DFT results

Within r²SCAN, SrPdGe3 [I4mm] is found to have a colour CIELAB (L*) of 75, a colour CIELAB (a*) of 3, a colour CIELAB (b*) of -3 and a colour CIELAB (C*) of 4. Within r²SCAN, B6C3NbTh2 [P6/mmm] is found to have a colour CIELAB (L*) of 73, a colour CIELAB (a*) of 9, a colour CIELAB (b*) of 7 and a colour CIELAB (C*) of 12. Ca3InPd3 [Cmcm] was studied in r²SCAN, where its colour CIELAB (L*) equals 77, its colour CIELAB (a*) equals 7, its colour CIELAB (b*) equals 6 and its colour CIELAB (C*) equals 10. Within r²SCAN, Y2NiAl2 [Immm] is found to have a colour CIELAB (L*) of 76, a colour CIELAB (a*) of -2, a colour CIELAB (b*) of 6 and a colour CIELAB (C*) of 6. AgTaNbS4 [P3m1] was studied in r²SCAN+rVV10, where its colour CIELAB (L*) equals 63, its colour CIELAB (a*) equals 1, its colour CIELAB (b*) equals -7 and its colour CIELAB (C*) equals 7. Within r²SCAN, NiZnGa [Pmmm] is found to have a colour CIELAB (L*) of 70, a colour CIELAB (a*) of 12, a colour CIELAB (b*) of 6 and a colour CIELAB (C*) of 13. Ba4Pd2Au [I-42d] was studied in r²SCAN, where its colour CIELAB (L*) equals 66, its colour CIELAB (a*) equals 12, its colour CIELAB (b*) equals -5 and its colour CIELAB (C*) equals 14. Within r²SCAN, hcp Ag [P63/mmc] is found to have a colour CIELAB (L*) of 97, a colour CIELAB (a*) of 0.00, a colour CIELAB (b*) of 2 and a colour CIELAB (C*) of 2. Within r²SCAN, Ca6SbSi2 [Immm] is found to have a colour CIELAB (L*) of 68, a colour CIELAB (a*) of 4, a colour CIELAB (b*) of -10 and a colour CIELAB (C*) of 11. O6PaRb2W [Fm-3m] was studied in r²SCAN, where its colour CIELAB (L*) equals 35, its colour CIELAB (a*) equals 1, its colour CIELAB (b*) equals -11 and its colour CIELAB (C*) equals 11. AsGaSr [Pnma] was studied in r²SCAN+rVV10, where its colour CIELAB (L*) equals 70, its colour CIELAB (a*) equals 1, its colour CIELAB (b*) equals -3 and its colour CIELAB (C*) equals 4. ZrRh2In2 [P-3m1] was studied in r²SCAN, where its colour CIELAB (L*) equals 74, its colour CIELAB (a*) equals 2, its colour CIELAB (b*) equals -2 and its colour CIELAB (C*) equals 3. RhTa6W [I4/mmm] was studied in r²SCAN, where its colour CIELAB (L*) equals 81, its colour CIELAB (a*) equals 2, its colour CIELAB (b*) equals 3 and its colour CIELAB (C*) equals 4. Within r²SCAN, RuV3 [Immm] is found to have a colour CIELAB (L*) of 82, a colour CIELAB (a*) of 1, a colour CIELAB (b*) of 1 and a colour CIELAB (C*) of 2. Ba8Bi4O3 [I4/mmm] was studied in r²SCAN+rVV10, where its colour CIELAB (L*) equals 58, its colour CIELAB (a*) equals -7, its colour CIELAB (b*) equals -2 and its colour CIELAB (C*) equals 7. CuFr2O2 [I4/mmm] was studied in r²SCAN+rVV10, where its colour CIELAB (L*) equals 56, its colour CIELAB (a*) equals 7, its colour CIELAB (b*) equals 43 and its colour CIELAB (C*) equals 44. Within r²SCAN, NiPd2Pt [P4/mmm] is found to have a colour CIELAB (L*) of 89, a colour CIELAB (a*) of -1, a colour CIELAB (b*) of 5 and a colour CIELAB (C*) of 6. Within r²SCAN, Al3BaPd [I4mm] is found to have a colour CIELAB (L*) of 81, a colour CIELAB (a*) of 4, a colour CIELAB (b*) of 7 and a colour CIELAB (C*) of 8. CuRu5V4 [P4/mmm] was studied in r²SCAN, where its colour CIELAB (L*) equals 84, its colour CIELAB (a*) equals -1, its colour CIELAB (b*) equals -1 and its colour CIELAB (C*) equals 1. Rh3Sn [I4/mmm] was studied in r²SCAN, where its colour CIELAB (L*) equals 85, its colour CIELAB (a*) equals 0.00, its colour CIELAB (b*) equals 2 and its colour CIELAB (C*) equals 2. In2SnZn2 [P4/mbm] was studied in r²SCAN, where its colour CIELAB (L*) equals 95, its colour CIELAB (a*) equals 0.00, its colour CIELAB (b*) equals 0.00 and its colour CIELAB (C*) equals 0.00. Within r²SCAN, Ge2LaRhZn [I-4m2] is found to have a colour CIELAB (L*) of 76, a colour CIELAB (a*) of -1, a colour CIELAB (b*) of 1 and a colour CIELAB (C*) of 2. Mg2PtSi [P63/mmc] was studied in r²SCAN, where its colour CIELAB (L*) equals 75, its colour CIELAB (a*) equals -2, its colour CIELAB (b*) equals 3 and its colour CIELAB (C*) equals 3. AgCu4Yb [F-43m] was studied in r²SCAN, where its colour CIELAB (L*) equals 80, its colour CIELAB (a*) equals 4, its colour CIELAB (b*) equals 1 and its colour CIELAB (C*) equals 4.